r2SCAN gives Au segregant at the N-terminated Cu(111)/WC-type TaN(0001) coincidence interface (most stable site, solute coverage 1 atom per 0.66 nm², 4:3 coincidence cell, 30° rotation, TaN strained -0.6% and -0.6%) (remark: an idealized interface, with no sites tried inside the TaN) a minimum Au-Cu distance from the solute of 2.58 Å, an atoms-in-molecules (AIM) charge of the Au solute atom of -0.58 e and an Au solute Voronoi volume of 12.5 Å3.